Calculated properties

## Nb$_2$TaTe$_6$ in C2/m
r2SCAN+D4 results
crystal density: 7.76 g cm⁻³
formation energy with respect to competing phases: 10 meV/atom
total DOS at the Fermi energy: 0.36 per eV per atom